Calculated properties

monoclinic Sn<sub>2</sub>TiTe<sub>6</sub> [C2/m] was studied in rev-vdW-DF2, where its formation energy equals -0.29 eV/atom.
Au2LaLuO6 [R32] was studied in PBEsol+D3(BJ) (remark: doubtful: it includes the strain energy of another functional's geometry), where its formation energy equals -1.56 eV/atom.
Within PET-MAD-S 1.6 (machine-learned potential), Cs2Sc2Bi2S [I4/mmm] is found to have a formation energy of -1.17 eV/atom.
Within HSE06, orthorhombic BaTeBr [Immm] is found to have a formation energy of -1.94 eV/atom.
monoclinic Zr<sub>2</sub>Nb<sub>4</sub>Mo<sub>2</sub>Si<sub>3</sub>Ge [C2] was studied in r2SCAN, where its formation energy equals -0.53 eV/atom.
Ru5Pt2Si2Ge2 [P3m1] was studied in r2SCAN (remark: doubtful: it includes the strain energy of another functional's geometry), where its formation energy equals -0.20 eV/atom.
Within MACE-MPA-0 (machine-learned potential), tetragonal TaNb<sub>2</sub>Mn<sub>3</sub> [I4/mmm] (I4/mmm site ordering, fraction of unlike pairs = 56%) is found to have a formation energy of -0.21 eV/atom.
Within SevenNet-l3i5+D3(BJ) (machine-learned potential), monoclinic MgSnN<sub>2</sub> [Cm] is found to have a formation energy of -0.46 eV/atom.